Simulation summary

tetragonal Ag3Ba2Bi4Pd [No. 115] was studied in EV93, where its D(E) averaged from about 0.4 eV below to about 0.4 eV above E_F equals 0.428 states/eV per atom.